Simulation summary

DFT (r2SCAN) run on rhombohedral Hf₂AlN [#166] finished: mean atomic volume = 16 Å3/atom
r2SCAN+rVV10 with HSE06 band edges run on Ca₄Sb₂O(001) with a CaMoO₄(101) overlayer finished: VBM of CaMoO₄ relative to Ca₄Sb₂O = -4.74 eV, CBM of CaMoO₄ relative to Ca₄Sb₂O = -1.28 eV
DFT (r2SCAN) run on hexagonal W₂Ni₃P [#194] (remark: the magnetic order is undecided) finished: largest atom-resolved magnetic moment = 0.38 μB, saturation magnetisation μ_0M_s = 0.20 T, magnitude of the spin polarization at the Fermi level = 47 %, energy of the lowest non-ferromagnetic order relative to the ferromagnetic state = 1 meV per magnetic atom
DFT (r2SCAN) run on Ti3SiC2 on BP(110) finished: specific interface energy γi = -0.0646 J m⁻²
DFT (r2SCAN) run on tetragonal Al₂WO₆ [#136], partner: Ag(001) finished: r²SCAN adhesion energy per unit area on silver (001) = 0.29 J m⁻²
DFT (r2SCAN) run on rhombohedral NbW₉ (11-20) [#166] finished: vacuum work function = 4.8 eV
r2SCAN+rVV10 run on FeF₂(001)/PbTe(100) finished: work of separation per unit area = 0.885 J m⁻², shortest distance across the interface = 2.67 Å, interfacial dipole energy = 0.203 eV
r2SCAN+rVV10 run on NaCl(100)/ZnCN₂(100), fit 2 finished: work of separation per unit area = 0.368 J m⁻², shortest distance across the interface = 2.30 Å, interfacial dipole energy = -0.131 eV